| Formula | Symmetry | Theory | Remark | Formation energy per atom [eV atom⁻¹] |
|---|---|---|---|---|
| Hg1 Te3 Zn2 | I212121, No. 24 | HSE06 | doubtful: it includes the strain energy of another functional's geometry | -0.35 |